Simulation summary

| Compound | Symmetry | Case | Theory | Chemical isomer shift of Ir relative to iridium metal [mm/s] |
|---|---|---|---|---|
| La2NiIrZn4 | Amm2 | 193Ir Mössbauer spectrum | DFT (r2SCAN) | 1.26 |
| Sr2IrAl2 | R-3m | 193Ir Mössbauer spectrum | DFT (r2SCAN) | 0.81 |
| intermetallic Ta2IrAu | P4/mmm | Mössbauer hyperfine parameters of 193Ir | DFT (r2SCAN) | 0.97 |
| intermetallic Ni2RuIrAl4 | R-3m | Mössbauer hyperfine parameters of 193Ir | DFT (r2SCAN) | 0.63 |
| lanthanum iridium germanide (LaIrGe) | P2_13 | Mössbauer hyperfine parameters of 193Ir | DFT (r2SCAN) | 1.22 |
| intermetallic Fe5IrPt4 | Pmmm | Mössbauer hyperfine parameters of 193Ir | DFT (r2SCAN) | 0.43 |
| bismuth manganese iridium oxide (Bi2MnIrO8) | Cmmm | Mössbauer hyperfine parameters of 193Ir | DFT (r2SCAN) | -0.26 |
| Y2IrB6 | Pbam | 193Ir Mössbauer spectrum | DFT (r2SCAN) | -0.10 |
| intermetallic Nb6Mo5Ir | Immm | Mössbauer hyperfine parameters of 193Ir | DFT (r2SCAN) | 1.42 |
| ZrMnCo2Ir2Al2 | P-4m2 | 193Ir Mössbauer spectrum | DFT (r2SCAN) | 0.88 |
| Li2ScIrO6 | P21/c | 193Ir Mössbauer spectrum | DFT (r2SCAN) | 1.52 |
| Ba4IrAg3 | Pm | 193Ir Mössbauer spectrum | DFT (r2SCAN) | 1.69 |
| YIrCuGe2 | I-4m2 | 193Ir Mössbauer spectrum | DFT (r2SCAN) | -0.27 |
| La8CoIr2 | C2/m | 193Ir Mössbauer spectrum | DFT (r2SCAN) | 3.12 |
| intermetallic Ir2CrAl | I4/mmm | Mössbauer hyperfine parameters of 193Ir | DFT (r2SCAN) | 0.27 |
| cesium protactinium iridium oxide (CsPaIrO6) | Imma | Mössbauer hyperfine parameters of 193Ir | DFT (r2SCAN) | 0.84 |
| sodium iridium fluoride (Na3IrF6) | P2_1/c | Mössbauer hyperfine parameters of 193Ir | DFT (r2SCAN) | -3.07 |
| IrCs2BrCl5 | I4mm | Mössbauer hyperfine parameters of 193Ir | r²SCAN+rVV10 | -1.16 |